NbNi₂Al₈ intermetallic (Immm, orthorhombic), +4.5% biaxial strain in the (100) plane by r²SCAN+rVV10 (remark: doubtful: the average over energy may be far from the value at the Fermi level itself, and can even change the other way) → density of states N(E) averaged over approximately EF ± 0.4 eV 0.300 states/eV per atom
W₂MnPd₉ intermetallic (P4/mmm, tetragonal) by PBEsol → density of states N(E) averaged over approximately EF ± 0.4 eV 0.908 states/eV per atom, spin polarisation in the vicinity of the Fermi level 7.45 %, arithmetic mean of the Voigt and Reuss shear moduli 87.69 GPa, modulus of elasticity (Hill average) 231.6 GPa, stiffness matrix element C11 300.8 GPa, stiffness matrix element C12 176.6 GPa
Hg₂Mg₄STe₅ (P3m1, trigonal) by r²SCAN → density of states N(E) averaged over approximately EF ± 0.4 eV 0.254 states/eV per atom
NbTaCu2Al4 (C2) by PBEsol → density of states N(E) averaged over approximately EF ± 0.4 eV 0.682 states/eV per atom
palladium indium fluoride PdInF₆ (P-1, triclinic) by OFR2 → density of states N(E) averaged over approximately EF ± 0.4 eV 0.400 states/eV per atom
Pb₂Sr₃Ba₃SiGe₃ (C2, monoclinic) by PBEsol → density of states N(E) averaged over approximately EF ± 0.4 eV 0.447 states/eV per atom, arithmetic mean of the Voigt and Reuss shear moduli 21.10 GPa, modulus of elasticity (Hill average) 52.51 GPa, Poisson's ratio (Voigt–Reuss–Hill average) 0.244, longitudinal wave velocity of the polycrystalline aggregate 3.305 km s⁻¹, polycrystalline transverse sound velocity 1.922 km s⁻¹
Nb5Si3 (I4/mcm), -3.6% biaxial strain in the (110) plane by PBEsol → density of states N(E) averaged over approximately EF ± 0.4 eV 0.428 states/eV per atom, strain energy 56.91 meV per atom, average in-plane stress (tensile positive) -16.84 GPa
Ta₃W₁₃ intermetallic (Amm2, orthorhombic) by r²SCAN → density of states N(E) averaged over approximately EF ± 0.4 eV 0.362 states/eV per atom